Calculated properties

[DFT-HSE06] 4H-silicon carbide [P63mc], titanium interstitial, 4H polytype, charge 0, spin 1, about Cs symmetry, nucleus: Si with 4 C at 1.87 to 1.98 Å and 1 Ti at 2.40 Å, 2.4 Å from the atom with the most spin (remark: the ground state is unsure; the isotropic part lacks core polarization): ²⁹Si HFC A_xx (principal value of smallest magnitude) = 13.6 MHz, median-magnitude eigenvalue of A(²⁹Si) = 16.1 MHz, largest-magnitude principal component of A(²⁹Si) = 17.2 MHz
[DFT-PBEsol] bromellite (beryllium oxide), fluorine interstitial, charge state -1: minimum principal value of the onsite force-constant tensor Φ_ii of the fluorine atom = 20.1 eV/Å², middle eigenvalue of the on-site force-constant matrix of F = 27.2 eV/Å², maximum principal value of the onsite force-constant tensor Φ_ii of the fluorine atom = 27.2 eV/Å²
[rev-vdW-DF2] Ni-for-N substitution in a suspended h-BN monolayer (remark: such values missed their lab check): charge-state transition level (+/0) referenced to the VBM = 1.36 eV, ε(+1/0) vs. vacuum = -4.61 eV, charge-state transition level (0/−) referenced to the VBM = 3.98 eV, ε(0/-1) vs. vacuum = -1.99 eV
[RPBE] Σ61 (954)[-111] symmetric tilt grain boundary in bcc Ta (remark: the same calculation in r2SCAN missed its lab check; may depend on the cell's size): grain boundary formation energy = 0.754 J/m²
[ωB97M-V/SMD//B3LYP-D4 with no outer waters] the aqueous equilibrium [SiO(OH)3]⁻ + C7H6O3 ⇌ [Si(C7H4O3)(OH)3]⁻ + H2O, ligand, in any protonation state: salicylate (remark: not checked against measurements, and ωB97M-V/SMD's mean absolute error on binding constants is 8.1 log units): log K_eq at 25 °C = 5.1, standard Gibbs free energy change for the reaction at 25 °C = -29.1 kJ mol⁻¹
[ωB97M-V/SMD//B3LYP-D4] second transition state in the aqueous cleavage of the Si-N bond of Si(NH2)2-NH in the ring Si(NH2)2NH(SiH2NH)2 (a cluster model of silicon nitride) by HF2⁻, 3 further explicit waters, etchant at 1 mol/L, associative path; at this point: H transfer: Wiberg bond order between the central Si and the leaving N = 0.50, q_IAO(central Si) = 1.76 e, partial charge on the leaving nitrogen from intrinsic atomic orbital analysis = -1.05 e
[ωB97M-V/SMD//B3LYP-D4] first intermediate in the aqueous cleavage of the In-O bond of In(OH)2(H2O)-OGa(OH)2(H2O) (a cluster model of an oxide of In, Ga, Zn or Sn, such as IGZO or ITO) by H2O2 (keeping its O-O bond), 3 further explicit waters, etchant at 1 mol/L, a path on which the metal first binds the new group; at this point: with the bond whole and a new group other than water on the metal: Wiberg bond order between the central In and the leaving O = 0.34, q_IAO(central In) = 1.57 e, partial charge on the leaving oxygen from intrinsic atomic orbital analysis = -0.86 e
[DFT-HSE06] L12 Cu3Pt (remark: not checked against measurements): S_F, summed over both spins = 32.2 Å⁻², average Fermi velocity = 11.1 ×10⁵ m/s, Fermi-level DOS per atom = 0.249 states/(eV atom)